{"compound": "VMoGe4", "space_group": "C2/m", "method": "HSE06", "remark": "without LO-TO splitting", "highest Γ-point phonon frequency [cm⁻¹]": 294}
{"compound": "ScInN2", "space_group": "R-3m", "method": "DD-RSH-CAM", "theoretical bandgap energy [eV]": 3.16}
{"compound": "Ti4IrAg", "space_group": "P4/mmm", "system": "external pressure of 8 GPa", "method": "r2SCAN", "lattice parameter a [Å]": 2.979, "c [Å]": 10.49, "mass per unit volume [g/cm³]": 8.771, "avg. NN distance r_NN [Å]": 2.708, "min. Ti–1NN distance [Å]": 2.647, "longest Ti–neighbour distance in the first coordination sphere [Å]": 3.355}
{"compound": "Ga3SbTe2", "space_group": "P-3m1", "method": "r2SCAN", "DOS near E_F (about ±0.2 eV) [states/eV per atom]": 0.325, "direction-averaged Drude plasma frequency [eV]": 6.499, "intraband plasma frequency ω_p (E ∥ ab) [eV]": 6.451, "ħω_p,c [eV]": 6.594, "(ρλ)_avg over directions [10⁻¹⁶ Ω m²]": 14.36, "basal-plane ρλ [10⁻¹⁶ Ω m²]": 14.11}
{"compound": "Ca2ZrSnN4", "space_group": "P2/m", "system": "external pressure of 2 GPa", "method": "HSE12s", "frequency of the lowest Γ-point optical mode (negative values denote imaginary frequencies) [cm⁻¹]": 115.0}
{"compound": "CaSc2ZrO6", "space_group": "R-3", "method": "r2SCAN", "remark": "without LO-TO splitting", "highest Γ-point phonon frequency [cm⁻¹]": 699}
{"compound": "ScO2", "space_group": "P-1", "system": "+2% axial strain in the [001] direction", "method": "r2SCAN", "remark": "without LO-TO splitting", "highest Γ-point phonon frequency [cm⁻¹]": 1070}
{"compound": "CaFeOS", "space_group": "P2_1", "system": "+2.4% (100) biaxial strain", "method": "r2SCAN", "highest phonon frequency at q = 0 for the cell used in the calculation [cm⁻¹]": 570.8, "largest atomic spin magnetic moment [μB]": 3.195, "strain-induced change in total energy [meV per atom]": 8.365, "average in-plane stress (σ_xx + σ_yy)/2 (tensile > 0) [GPa]": 3.141}
{"compound": "Ba2CaWO6", "space_group": "I4/m", "method": "PBEsol", "remark": "doubtful: two programs disagree under PBEsol", "α_c at 300 K [10⁻⁶/K]": -2.417}
{"compound": "PtSeBr2", "space_group": "P21/m", "method": "rev-vdW-DF2", "remark": "without LO-TO splitting", "highest Γ-point phonon frequency [cm⁻¹]": 246}
{"compound": "CS14", "space_group": "R-3m", "system": "external pressure of 6 GPa", "method": "r²SCAN+D3(BJ)", "theoretical E_g (direct) [eV]": 2.410}
{"compound": "InGa2Te2Se", "space_group": "Cm", "system": "+1.5% biaxial strain in the (001) plane", "method": "HSE06+D3(BJ)", "theoretical E_g (direct) [eV]": 1.712}
{"compound": "Ba5CaGa2O2", "space_group": "I4/mmm", "method": "SevenNet-l3i5 (machine-learned potential)", "elastic Debye temperature θ_D [K]": 188.5}
{"compound": "La2Ni3Si", "space_group": "P-6m2", "method": "LDA", "volume [A^3/atom]": 18.6}
{"compound": "TeP2O6F2", "space_group": "P-3", "method": "HSE06+D3", "volume [A^3/atom]": 14.6}
{"compound": "Zn2GeSiSbP3", "space_group": "P1", "method": "r2SCAN", "remark": "doubtful", "mean clamped-ion dielectric constant": 11.68, "directionally averaged long-wavelength refractive index": 3.418}
{"compound": "Ag3SnF7", "space_group": "Cm", "method": "LDA", "electron effective mass [m₀]": 0.45}
{"compound": "CuAu-ordered CuAlSe2", "space_group": "P-4m2", "system": "+0.8% uniaxial strain along [110]", "method": "GW (G0W0 from HSE06)", "theoretical bandgap energy [eV]": 2.33, "experimental value": "unstrained CuAlSe2 (chalcopyrite, I-42d): band gap 2.71 eV"}
{"compound": "Fr2KTl3Cl6", "space_group": "Amm2", "method": "PBEsol", "remark": "without LO-TO splitting", "highest Γ-point phonon frequency [cm⁻¹]": 166}
{"compound": "CaIn3", "space_group": "Pm-3m", "method": "mTASK", "DOS near E_F (about ±0.2 eV) [states/eV per atom]": 0.361, "average Fermi velocity [10⁵ m/s]": 11.61}
{"compound": "Y3Sb2Te", "space_group": "P-3m1", "method": "PBEsol", "DOS near E_F (about ±0.2 eV) [states/eV per atom]": 0.300, "Voigt–Reuss–Hill shear modulus [GPa]": 38.01, "E_Hill [GPa]": 95.47, "C11 [GPa]": 113.8, "C12 [GPa]": 33.28, "C13 [GPa]": 49.31}
{"compound": "SrLa2SnO6", "space_group": "R-3", "system": "-1.5% axial strain in the [11-20] direction", "method": "r2SCAN", "lattice parameter a [Å]": 6.132, "c [Å]": 14.48, "mass per unit volume [g/cm³]": 6.198, "avg. NN distance r_NN [Å]": 2.165, "min. Sr–1NN distance [Å]": 2.437, "longest Sr–neighbour distance in the first coordination sphere [Å]": 2.467}
{"compound": "BaHN", "space_group": "I4mm", "method": "PBE0", "theoretical bandgap energy [eV]": 3.43}
{"compound": "Ta5V", "space_group": "P-3m1", "method": "HSE06", "frequency of the lowest Γ-point optical mode (negative values denote imaginary frequencies) [cm⁻¹]": 81.64}
{"compound": "PbZn3TeSe3", "space_group": "Pm", "method": "BEEF-vdW", "electron effective mass [m₀]": 0.30}
{"compound": "Sc4NO3", "space_group": "Pm-3m", "method": "HSE06", "DOS near E_F (about ±0.2 eV) [states/eV per atom]": 0.248, "Voigt–Reuss–Hill shear modulus [GPa]": 139.2, "E_Hill [GPa]": 339.9, "C11 [GPa]": 428.6, "C12 [GPa]": 89.62, "C44 [GPa]": 122.1}
{"compound": "CdHgZn3S3Te2", "space_group": "Cm", "method": "Stillinger-Weber (force field)", "volume [A^3/atom]": 25.0}
{"compound": "CsRbHfCl2I4", "space_group": "Cm", "method": "r²SCAN+D3(BJ)", "highest phonon frequency at q = 0 for the cell used in the calculation [cm⁻¹]": 296.7, "mixing energy relative to Rb2HfCl2I4 and Cs2HfCl2I4 in the C2/m structure [meV per atom]": 1.826}
{"compound": "WC-type MoP", "system": "+3.6% shear deformation between [11-20] and [0001]", "method": "HSE06", "frequency of the lowest Γ-point optical mode (negative values denote imaginary frequencies) [cm⁻¹]": 387.3}
{"compound": "ErMnIr4", "space_group": "F-43m", "method": "HSE06", "remark": "not the ground state", "theoretical bandgap energy [eV]": 0.00}
{"compound": "BaRh3B2", "space_group": "P6/mmm", "method": "PET-MAD-S 1.6 (machine-learned potential)", "volume [A^3/atom]": 14.1}
{"compound": "BeMg3Se4", "space_group": "I-42m", "method": "PBEsol", "frequency of the lowest Γ-point optical mode (negative values denote imaginary frequencies) [cm⁻¹]": 80.89, "mean clamped-ion dielectric constant": 5.160, "directionally averaged long-wavelength refractive index": 2.272, "signed birefringence (n_ε − n_ω)": -0.007}